Calculated properties

DFT-r2SCAN predicts that GaBP₂ [No. 115] has a calculated band gap of 0.69 eV.
HSE06+D3 predicts that MgAl₂SnO₆ [No. 164] has a calculated band gap of 1.65 eV.
DFT-HSE06 predicts that Co₂PdFe₄ [No. 107] (+1.6% biaxial strain parallel to (110)) has a calculated band gap of 0.00 eV.
SOGGA11 predicts that Hg3ZnTe4 [Amm2] has a calculated band gap of 0.37 eV.